Computed values

At the r2SCAN+rVV10 level, a C atom (in C12H9Co2O6; bonded to 3 H and C; one of 3 alike) of reacted dicobalt hexacarbonyl tert-butylacetylene (split into C12H9Co2O6 (on Pt) and H (on Pt)) on clean (111) surface of platinum (θ = 0.94 nm⁻²) (remark: other products may be lower) shows a bond distance R(C–H) of 1.09 Å, a d(C–C) of 1.54 Å and a z − z(top heavy atom of the adsorbate-free surface) of 4.2 Å. At the r2SCAN molecular dynamics level, the recoil ejection of N from the surface of clean GaN(101̄0) surface (single recoil event of 9.16 eV, N knocked outward at 0° to the surface normal, starting 0.91 Å below the highest atom, 4 N-Ga bonds to the substrate, 0.99 nm² supercell at 0 K) shows a rise in potential energy 4.89 fs into the simulation of 0.96 eV, a rise in potential energy 10.14 fs into the simulation of 2.20 eV, a rise in potential energy 14.96 fs into the simulation of 3.68 eV, a rise in potential energy 21.94 fs into the simulation of 5.50 eV, a rise in potential energy 30.68 fs into the simulation of 6.67 eV and a rise in potential energy 42.5 fs into the simulation of 7.44 eV. At the DLPNO-CCSD(T)/CBS//B3LYP-D4 plus ωB97M-V/SMD solvation level, aqueous-phase rupture of the Hf–N linkage in HfF₃-NH₂, a molecular model of surface-oxidised hafnium nitride, by water alone (model with 3 extra explicit waters, bond hydrolysis in pure water) (remark: this method missed its lab check; includes the metal's uptake of water; the metal may hold too few waters) shows a Gibbs free energy of association of the separated reactants into the reactant complex at 25 °C of -156.2 kJ/mol, a ΔGTS relative to the free reactants for Hf–N bond scission at 25 °C of -110.4 kJ/mol and a Gibbs free energy of the product complex relative to the separated reactants at 25 °C of -157.6 kJ/mol. At the r2SCAN+rVV10 level, the reaction B-N-H* + SiH2Cl2 → B-N-SiH2Cl* + HCl (next cycle's ligand exchange; following N-H* + BCl3 → N-BCl2* + HCl and then N-BCl2* + NH3 → N-BCl(NH2)* + HCl and then N-BCl(NH2)* + NH3 → N-B(NH2)2* + HCl; the grafted B is bonded to one NH of the surface) on (0001)-oriented beta-Si₃N₄ with surface concentrations of 6.0 NH₂/nm2 and 6.0 NH/nm2 (in-plane supercell area of 1.50 nm²) shows a Si–N interatomic distance for the new bond in the product structure of 1.70 Å.